{"compound": "reaction Al(CH3CH(CH2)CH3)(N(CH3)2)* → Al(N(CH3)2)* + CH3CH(CH2)CH3* on Al-terminated Al3Ti(110)", "method": "harmonic transition-state theory on RPBE//rev-vdW-DF2", "log10 of the forward rate constant in s⁻¹ (200 °C)": 2.2, "log10 of the forward rate constant in s⁻¹ (300 °C)": 4.0, "log10 of the forward rate constant in s⁻¹ (400 °C)": 5.2}
{"compound": "elementary step HCOOH* → CHOH* + O* on F-covered Mo(110) with 7.1 preadsorbed F atoms per nm²", "system": "surface cell area 1.12 nm²", "method": "harmonic transition-state theory on optB88-vdW//rev-vdW-DF2", "remark": "the same calculation in rev-vdW-DF2 missed its lab check on clean surfaces' barriers; the layer rearranges into a higher form than its reference, and a lower one may exist; the barrier may be too high, as the path starts above the reactants' lowest state", "log10 of the forward rate constant in s⁻¹ (200 °C)": 8.8, "log10 of the forward rate constant in s⁻¹ (300 °C)": 9.5, "log10 of the forward rate constant in s⁻¹ (400 °C)": 10.1, "log10 of the backward rate constant in s⁻¹ (300 °C, per site at unit coverages)": 2.8}
{"compound": "reaction Ru(acac)2(CO)2* → Ru(acac)(CO)2* + acac* on Ru(0001) precovered with 1.9 acac per nm²", "system": "1.59 nm² cell, acac: acetylacetonate", "method": "harmonic transition-state theory on rev-vdW-DF2", "remark": "this method missed its lab check on clean surfaces' barriers; a lower path may have been missed; DFT didn't follow the whole path; may be too fast, as any rise to the separated fragments isn't counted", "log10 of the forward rate constant in s⁻¹ (200 °C)": 4.4, "log10 of the forward rate constant in s⁻¹ (300 °C)": 6.1, "log10 of the forward rate constant in s⁻¹ (400 °C)": 7.3}
{"compound": "reaction Co(CO)* → Co* + CO* on Co/Si-terminated CoSi(100) precovered with 13.7 Si per nm²", "system": "surface cell area 1.17 nm²", "method": "harmonic transition-state theory on RPBE//rev-vdW-DF2", "remark": "the barrier may be too high, as the path starts above the reactants' lowest state; the saddle has no imaginary mode on a rigid slab", "log10 of the forward rate constant in s⁻¹ (200 °C)": -5.9, "log10 of the forward rate constant in s⁻¹ (300 °C)": -2.7, "log10 of the forward rate constant in s⁻¹ (400 °C)": -0.5}
{"compound": "reaction Rh(acac)(CO)2* + O* → Rh(CO)2* + CH3C(O)2CHC(CH3)O* on Rh(211)", "system": "acac: acetylacetonate", "method": "harmonic transition-state theory on r2SCAN+rVV10//rev-vdW-DF2", "remark": "the same calculation in rev-vdW-DF2 missed its lab check on barriers; the slab's lower magnetic state isn't used", "log10 of the forward rate constant in s⁻¹ (200 °C, per site at unit coverages)": -9.6, "log10 of the forward rate constant in s⁻¹ (300 °C, per site at unit coverages)": -5.9, "log10 of the forward rate constant in s⁻¹ (400 °C, per site at unit coverages)": -3.4, "log10 of the backward rate constant in s⁻¹ (300 °C, per site at unit coverages)": -1.2}
{"compound": "reaction Al(C2H5)3* + ScCp2Cl* → Al(C2H5)3Cl* + ScCp2* on Al/Sc-terminated Al3Sc(111)", "method": "harmonic transition-state theory on rev-vdW-DF2", "remark": "this method missed its lab check on barriers", "log10 of the forward rate constant in s⁻¹ (200 °C, per site at unit coverages)": 4.6, "log10 of the forward rate constant in s⁻¹ (300 °C, per site at unit coverages)": 6.1, "log10 of the forward rate constant in s⁻¹ (400 °C, per site at unit coverages)": 7.1, "log10 of the backward rate constant in s⁻¹ (300 °C, per site at unit coverages)": 9.7}
{"compound": "the reaction cyclo[CCHCH2CH2CHCH]* → cyclo[CCHCH2CHCHCH]* + H* on Co(0001)", "method": "harmonic transition-state theory on optB88-vdW//rev-vdW-DF2", "remark": "the same calculation in rev-vdW-DF2 missed its lab check on barriers", "log10 of the forward rate constant in s⁻¹ (200 °C)": 10.2, "log10 of the forward rate constant in s⁻¹ (300 °C)": 10.7, "log10 of the forward rate constant in s⁻¹ (400 °C)": 11.0, "log10 of the backward rate constant in s⁻¹ (300 °C, per site at unit coverages)": 7.8}
{"compound": "the reaction Al(Me-amd)Cl2* → Al(Me-amd)Cl* + Cl* on Al/Ir-terminated IrAl(110)", "system": "Me-amd: N,N'-dimethylacetamidinate", "method": "harmonic transition-state theory on optB88-vdW//rev-vdW-DF2", "remark": "the same calculation in rev-vdW-DF2 missed its lab check on barriers", "log10 of the forward rate constant in s⁻¹ (200 °C)": 9.6, "log10 of the forward rate constant in s⁻¹ (300 °C)": 10.3, "log10 of the forward rate constant in s⁻¹ (400 °C)": 10.8, "log10 of the backward rate constant in s⁻¹ (300 °C, per site at unit coverages)": 11.6, "log10 of the reaction probability per collision from the gas (300 °C)": 0.0}
{"compound": "the reaction Ta(NH3)Br3* → TaBr3* + NH3* on N-terminated ε-TaN(10-11)", "method": "harmonic transition-state theory on rev-vdW-DF2", "remark": "this method missed its lab check on barriers", "log10 of the forward rate constant in s⁻¹ (200 °C)": 5.0, "log10 of the forward rate constant in s⁻¹ (300 °C)": 6.6, "log10 of the forward rate constant in s⁻¹ (400 °C)": 7.7, "log10 of the backward rate constant in s⁻¹ (300 °C, per site at unit coverages)": 2.4}
{"compound": "the reaction CH2CNCH2* → CH2N* + CH2C* on Al-terminated θ-CuAl2(001)", "method": "harmonic transition-state theory on r2SCAN+rVV10//rev-vdW-DF2", "remark": "the same calculation in rev-vdW-DF2 missed its lab check on barriers; the surface itself rearranges; the barrier may be too low, as DFT didn't follow the whole path", "log10 of the forward rate constant in s⁻¹ (200 °C)": 0.1, "log10 of the forward rate constant in s⁻¹ (300 °C)": 2.7, "log10 of the forward rate constant in s⁻¹ (400 °C)": 4.5}
{"compound": "elementary step HCHO* → CH2* + O* on β-Mo2N(001) (Mo/N termination)", "method": "harmonic transition-state theory on RPBE//rev-vdW-DF2", "log10 of the forward rate constant in s⁻¹ (200 °C)": 3.4, "log10 of the forward rate constant in s⁻¹ (300 °C)": 5.1, "log10 of the forward rate constant in s⁻¹ (400 °C)": 6.4, "log10 of the backward rate constant in s⁻¹ (300 °C, per site at unit coverages)": -0.1, "log10 of the reaction probability per collision from the gas (300 °C)": -0.7}
{"compound": "surface reaction HN(CH3)2* → CH3NHCH2* + H* on the Si-terminated MnP-type RhSi(011) surface (axes b < a < c)", "method": "harmonic transition-state theory on r2SCAN+rVV10//rev-vdW-DF2", "remark": "the same calculation in rev-vdW-DF2 missed its lab check on barriers", "log10 of the forward rate constant in s⁻¹ (200 °C)": -2.2, "log10 of the forward rate constant in s⁻¹ (300 °C)": 0.4, "log10 of the forward rate constant in s⁻¹ (400 °C)": 2.1, "log10 of the backward rate constant in s⁻¹ (300 °C, per site at unit coverages)": 5.0, "log10 of the reaction probability per collision from the gas (300 °C)": -1.7}
{"compound": "elementary step SiH3SiHSiH3* + * → SiH3SiH* + SiH3* on Si-terminated CoSi2(111)", "method": "harmonic transition-state theory on rev-vdW-DF2", "remark": "this method missed its lab check on barriers; a bond is so stretched that an adsorbate may be little more than its pieces; the saddle has no imaginary mode on a rigid slab", "log10 of the forward rate constant in s⁻¹ (200 °C)": 11.0, "log10 of the forward rate constant in s⁻¹ (300 °C)": 11.3, "log10 of the forward rate constant in s⁻¹ (400 °C)": 11.5}
{"compound": "CH2NH* → CHNH* + H* on the Si/Ti-terminated C54-TiSi2(131) surface (lattice parameters a < b < c)", "method": "harmonic transition-state theory on RPBE//rev-vdW-DF2", "log10 of the forward rate constant in s⁻¹ (200 °C)": 7.0, "log10 of the forward rate constant in s⁻¹ (300 °C)": 8.1, "log10 of the forward rate constant in s⁻¹ (400 °C)": 8.9, "log10 of the backward rate constant in s⁻¹ (300 °C, per site at unit coverages)": 9.3, "log10 of the reaction probability per collision from the gas (300 °C)": 0.0}
{"compound": "*AlH2 → *AlH + *H over Cu(111)", "method": "harmonic transition-state theory on rev-vdW-DF2", "remark": "this method missed its lab check on barriers", "log10 of the forward rate constant in s⁻¹ (200 °C)": 12.7, "log10 of the forward rate constant in s⁻¹ (300 °C)": 12.8, "log10 of the forward rate constant in s⁻¹ (400 °C)": 12.8, "log10 of the backward rate constant in s⁻¹ (300 °C, per site at unit coverages)": 11.4}
{"compound": "CH3Cl* → CH3* + Cl* on the Ni/Si-terminated NiSi(010) surface (lattice parameters b < a < c)", "method": "harmonic transition-state theory on RPBE//rev-vdW-DF2", "remark": "the reactant is unbound in this method, so this means little", "log10 of the forward rate constant in s⁻¹ (200 °C)": 7.1, "log10 of the forward rate constant in s⁻¹ (300 °C)": 8.3, "log10 of the forward rate constant in s⁻¹ (400 °C)": 9.2}
{"compound": "NiCl2* + SiCl3* → NiCl* + SiCl4* on NiSi2(111) (Si termination)", "method": "harmonic transition-state theory on rev-vdW-DF2", "remark": "this method missed its lab check on barriers; a lower minimum lies just before the saddle; only an estimate, as no saddle converged; further bonds break past the saddle", "log10 of the forward rate constant in s⁻¹ (200 °C, per site at unit coverages)": 5.3, "log10 of the forward rate constant in s⁻¹ (300 °C, per site at unit coverages)": 6.4, "log10 of the forward rate constant in s⁻¹ (400 °C, per site at unit coverages)": 7.1}
{"compound": "the reaction Al(CH2CHCH2)(N(CH3)2)2* → Al(CH2CHCH2)(N(CH3)2)* + N(CH3)2* on Al/Rh-terminated RhAl(110)", "method": "harmonic transition-state theory on optB88-vdW//rev-vdW-DF2", "remark": "the same calculation in rev-vdW-DF2 missed its lab check on barriers", "log10 of the forward rate constant in s⁻¹ (200 °C)": 5.0, "log10 of the forward rate constant in s⁻¹ (300 °C)": 6.6, "log10 of the forward rate constant in s⁻¹ (400 °C)": 7.7, "log10 of the backward rate constant in s⁻¹ (300 °C, per site at unit coverages)": 8.1, "log10 of the reaction probability per collision from the gas (300 °C)": 0.0}
{"compound": "SiBrCH3* → SiCH3* + Br* on the Si-terminated tetragonal MoSi2(112) surface", "method": "harmonic transition-state theory on optB88-vdW//rev-vdW-DF2", "remark": "the same calculation in rev-vdW-DF2 missed its lab check on barriers", "log10 of the forward rate constant in s⁻¹ (200 °C)": 10.1, "log10 of the forward rate constant in s⁻¹ (300 °C)": 10.5, "log10 of the forward rate constant in s⁻¹ (400 °C)": 10.7}
{"compound": "*CH2CHCHCHO → *CH2CHCHCO + *H over Ir(211)", "method": "harmonic transition-state theory on RPBE//rev-vdW-DF2", "log10 of the forward rate constant in s⁻¹ (200 °C)": 7.1, "log10 of the forward rate constant in s⁻¹ (300 °C)": 8.2, "log10 of the forward rate constant in s⁻¹ (400 °C)": 8.9, "log10 of the backward rate constant in s⁻¹ (300 °C, per site at unit coverages)": 5.5}
{"compound": "CH3CH* dissociation to CH3C* + H* on the (110) face of the γ phase of TiAl, Al-terminated", "method": "harmonic transition-state theory on optB88-vdW//rev-vdW-DF2", "remark": "the same calculation in rev-vdW-DF2 missed its lab check on barriers", "log10 of the forward rate constant in s⁻¹ (200 °C)": 10.0, "log10 of the forward rate constant in s⁻¹ (300 °C)": 10.7, "log10 of the forward rate constant in s⁻¹ (400 °C)": 11.1, "log10 of the backward rate constant in s⁻¹ (300 °C, per site at unit coverages)": 5.5}
{"compound": "CH2NC(ads) → CH2(ads) + CN(ads) on IrSi(011) with Si termination, axes b < a < c", "method": "harmonic transition-state theory on r2SCAN+rVV10//rev-vdW-DF2", "remark": "the same calculation in rev-vdW-DF2 missed its lab check on barriers", "log10 of the forward rate constant in s⁻¹ (200 °C)": -0.2, "log10 of the forward rate constant in s⁻¹ (300 °C)": 2.5, "log10 of the forward rate constant in s⁻¹ (400 °C)": 4.3, "log10 of the backward rate constant in s⁻¹ (300 °C, per site at unit coverages)": 2.3}
{"compound": "the reaction cyclo[CH2CH2CH2CH2CHCH]* → cyclo[CH2CH2CH2CHCHCH]* + H* on Al-terminated RuAl(100)", "method": "harmonic transition-state theory on optB88-vdW//rev-vdW-DF2", "remark": "the same calculation in rev-vdW-DF2 missed its lab check on barriers", "log10 of the forward rate constant in s⁻¹ (200 °C)": 6.1, "log10 of the forward rate constant in s⁻¹ (300 °C)": 7.3, "log10 of the forward rate constant in s⁻¹ (400 °C)": 8.2, "log10 of the backward rate constant in s⁻¹ (300 °C, per site at unit coverages)": 5.2, "log10 of the reaction probability per collision from the gas (300 °C)": -1.9}
{"compound": "elementary step CH3CCHCCH2* → CH2CCHCCH2* + H* on the Si-terminated (011) surface of PtSi (axes b < a < c)", "method": "harmonic transition-state theory on rev-vdW-DF2", "remark": "this method missed its lab check on barriers", "log10 of the forward rate constant in s⁻¹ (200 °C)": -3.1, "log10 of the forward rate constant in s⁻¹ (300 °C)": -0.3, "log10 of the forward rate constant in s⁻¹ (400 °C)": 1.6, "log10 of the backward rate constant in s⁻¹ (300 °C, per site at unit coverages)": 4.2}